Computed values

[RPBE//rev-vdW-DF2] reaction Ti(CH3)Cl3* + Si* → Ti(CH3)Cl2* + SiCl* on Si-terminated C54-TiSi2(111) (remark: this method puts whole depositions too far uphill; the surface itself rearranges; a pose that displaces a surface atom is lower): reaction energy (each species adsorbed separately) = 0.48 eV
[rev-vdW-DF2] decomposition of adsorbed Mo(HF)NF4 to adsorbed MoNF4 and HF over the Mo/N-terminated (001) surface of β-Mo2N (remark: this method puts whole depositions too far uphill): reaction energy (each species adsorbed separately) = -1.27 eV
[RPBE//rev-vdW-DF2] *SiBr3 → *SiBr2 + *Br over Mo(111) (remark: not checked against measurements): reaction energy (each species adsorbed separately) = -0.90 eV
[rev-vdW-DF2] reaction RhCp(CO)* → Rh(Cp)* + CO* on Rh(111) (remark: this method puts whole depositions too far uphill): reaction energy (each species adsorbed separately) = 0.00 eV
[optB88-vdW//rev-vdW-DF2] elementary step *PO → *O + *P on Ru(10-15) (remark: not checked against measurements): reaction energy (each species adsorbed separately) = -0.95 eV
[rev-vdW-DF2] F atom transfer from adsorbed Al(CH3)F to the Al-terminated Al3Ta(110) surface, leaving Al(CH3)* (remark: this method puts whole depositions too far uphill): reaction energy (each species adsorbed separately) = 0.67 eV
[RPBE//rev-vdW-DF2] formation of SiH* and dmap* from SiHOCH(CH2N(CH3)2)(CH3)* on the Si-terminated (111) facet of NiSi2, dmap: 1-dimethylamino-2-propoxide (remark: not checked against measurements): reaction energy (each species adsorbed separately) = -0.44 eV
[optB88-vdW//r²SCAN+rVV10] amorphous Si3N4 surface with 4.3 NH2 nm⁻² and 4.3 NH nm⁻², reaction N-H* + MoCl5 → N-MoCl4* + HCl, in-plane cell area 1.16 nm² (remark: not checked against measurements; its edge-sharing tetrahedra may be unusually reactive; one patch of a glass that a learned potential made; the slab has a lower form): reaction energy (from the separated reactants to the separated products) = -0.72 eV, reaction energy (from the separated reactants to the separated products, with the surface annealed) = -0.87 eV
[r²SCAN+rVV10] otherwise H-covered Si(001)-2×1 with unrebonded SB steps, reaction C2H2(g) → C2H2* (addition to dangling bonds; one C atom bonds to each site) at two neighbouring atoms of a step's edge (bare Si and bare Si), 4.73 nm² cell (remark: not checked against measurements): reaction energy (from the separated reactants to the product) = -3.35 eV
[rev-vdW-DF2//r²SCAN+rVV10] otherwise clean Si0.5Ge0.5(001)-2×1 with its in-plane lattice constant fixed to that of Si (strain −2.0%), reaction Cl* + H* → HCl(g) (recombinative desorption) at neighbouring atoms of two dimers in one row (Ge-Cl and Ge-H), in-plane supercell area 2.36 nm² (remark: not checked against measurements; one random arrangement of the alloy): reaction energy (to the separated products) = 1.43 eV, reaction energy (to the adsorbed products, before desorption) = 1.02 eV, desorption energy of the gaseous product = 0.41 eV
[rev-vdW-DF2 on r²SCAN+rVV10 geometries] Na2Si2O5 (amorphous), reaction Na-O + H2O → Na-OH + H-O of one molecule with one Na-O bond, one 2.48 Å bond, chosen for its low-lying saddle point, between the attacked Na (bonded to 4 O) and the leaving O (bonded to 1 Si and 3 Na, at 96°, 120° and 121° to the bond) (remark: the same calculation in r2SCAN+rVV10 missed its lab check on reaction energies; a learned potential made the glass; other bonds change too; the search is unsure in glasses with a metal; includes a lasting rearrangement of the glass): reaction energy (from the free gas and the empty glass, negative if favourable) = -0.58 eV
[HSE06-D3(BJ)//r²SCAN+rVV10] fluorinated monoclinic HfO2(001), with 7.6 bridging F per nm², etch step *HfF2 + HCl(g) → *HfF2-Cl + H (on 1 O) (HCl splitting its H-Cl bond), 1.06 nm² cell (remark: not checked against measurements; the surface is metastable, as it has a lower form): reaction energy (from the separated reactants to the product) = -1.44 eV
[optB88-vdW//rev-vdW-DF2] dissociation of adsorbed SiCl3N(CH3)2 into adsorbed N(CH3)2 and adsorbed SiCl3 on the Ru/Si-terminated (110) surface of CsCl-type RuSi (remark: not checked against measurements): reaction energy (each species adsorbed separately) = -0.52 eV
[r²SCAN+rVV10//rev-vdW-DF2] reaction MoH2Cp2* → MoHCp2* + H* on Si-terminated tetragonal MoSi2(112) (remark: this method puts whole depositions too far uphill): reaction energy (each species adsorbed separately) = -1.05 eV
[r²SCAN on r²SCAN+rVV10 geometries] organosilicate glass (SiCOH) with two methyl groups to three Si (modelled as Si27C18O45H54), reaction Si-CH3 + H2 → Si-H + CH4 of one molecule with one Si-CH3 bond, mean over 3 typical bonds (remark: the same calculation in r2SCAN+rVV10 missed its lab check on reaction energies; the glass is a bond-switching model): reaction energy (from the free gas and the empty glass, with the by-product removed to the gas, negative if favourable) = -0.17 eV
[RPBE//r²SCAN+rVV10] (-111) face of β-ZrF4, ligand transfer F* + Sn(acac)2 → acac* + SnF(acac), which hands acac to a top Zr atom (originally bonded to 6 F), 1.80 nm² slab cell (remark: not checked against measurements): reaction energy (from the separated reactants to the separated products) = -0.30 eV, reaction energy (from the separated reactants to the adsorbed products, before desorption) = -0.04 eV, desorption energy of the gaseous product = -0.26 eV
[optB88-vdW//r²SCAN+rVV10] a-SiO2 with an OH site density of 4.1 sites/nm², reaction [C7H18NO2Si]* + Ru(tmm)(CO)3 → [C7H18NO2Si]Ru(tmm)(CO)2* + CO (Ru(tmm)(CO)3 = tricarbonyl(trimethylenemethane)ruthenium) at a full inhibitor layer of (3-aminopropyl)triethoxysilane (bound by APTES + H* → SiC7H18NO2* + C2H6O; 1.4 per nm²), less one molecule per cell,, in-plane cell area 1.45 nm² (remark: not checked against measurements; one patch of a glass that a learned potential made; the slab has a lower form): reaction energy (from the separated reactants to the adsorbed products) = 0.20 eV, reaction energy (from the separated reactants to the separated products) = 0.52 eV
[HSE06-D3(BJ)//r²SCAN+rVV10] amorphous Al2O3 with 7.2 OH per nm², reaction O-H* + SiH3Cl → O-SiH3* + HCl, 1.11 nm² cell (remark: not checked against measurements; one patch of a glass that a learned potential made; other bonds change too; the slab has a lower form): reaction energy (from the separated reactants to the adsorbed products) = -0.75 eV, reaction energy (from the separated reactants to the separated products) = -0.49 eV, desorption energy of the gaseous product = 0.26 eV
[rev-vdW-DF2] the reaction IrF2* + H* → IrF* + HF* on Ir(211) precovered with 3.7 N per nm², 1.09 nm² cell (remark: this method puts whole depositions too far uphill; an adsorbed state may be short-lived): reaction energy (each species adsorbed separately) = -0.34 eV
[rev-vdW-DF2] the reaction CH3CHCH2* → CH3CHCH* + H* on W(110) (remark: not checked against measurements): reaction energy (each species adsorbed separately) = -0.68 eV
[r²SCAN+rVV10] amorphous Si2N2O with surface coverages of 1.7 nm⁻² for NH2, 3.4 nm⁻² for OH and 3.4 nm⁻² for NH, reaction N-H* + BCl3 → N-BCl2* + HCl, in-plane cell area 1.18 nm² (remark: not checked against measurements; its edge-sharing tetrahedra may be unusually reactive; one patch of a glass that a learned potential made; the adsorbed by-product has given its proton to another atom; the slab has a lower form): reaction energy (from the separated reactants to the adsorbed products) = -1.12 eV, desorption energy of the gaseous product = 0.70 eV
[RPBE//rev-vdW-DF2] reaction Al(CH3CH(CH2)CH3)(CH3)* → Al(CH3CH(CH2)CH3)* + CH3* on Al-terminated γ-TiAl(110) (remark: this method puts whole depositions too far uphill): reaction energy (each species adsorbed separately) = -0.20 eV
[r²SCAN+rVV10] bare Pt(111) slab, reaction MoO2Cl2 → MoO2Cl* + Cl* at a full inhibitor layer of butanethiol (bound by BuSH → C4H9S* + ½ H2; 5.4 per nm²), in-plane cell area 1.67 nm² (remark: not checked against measurements): reaction energy (from the separated reactants to the adsorbed products) = 0.61 eV
[optB88-vdW//rev-vdW-DF2] reaction Ru(C6H6)(chd)* → Ru(C6H6)* + chd* on Al-terminated RuAl(100), chd: 1,3-cyclohexadiene (remark: this method puts whole depositions too far uphill): reaction energy (each species adsorbed separately) = -2.81 eV